YCoGe2 (Cmcm, #63) / PBEsol + Boltzmann transport (remark: the same calculation in r2SCAN missed its lab check) / phonon-limited electrical resistivity along a at 295 K: 17.8 μΩ·cm / electrical resistivity due to phonon scattering at 295 K, current along b: 59.9 μΩ·cm / phonon-limited electrical resistivity along c at 295 K: 14.2 μΩ·cm / phonon-limited electrical resistivity at 295 K, averaged over directions: 20.9 μΩ·cm
CaAu2 (Imma, #74) / r²SCAN + SOC + Boltzmann transport (remark: the same calculation in r2SCAN missed its lab check) / phonon-limited electrical resistivity along a at 295 K: 10.2 μΩ·cm / electrical resistivity due to phonon scattering at 295 K, current along b: 18.9 μΩ·cm / phonon-limited electrical resistivity along c at 295 K: 12.9 μΩ·cm / phonon-limited electrical resistivity at 295 K, averaged over directions: 13.1 μΩ·cm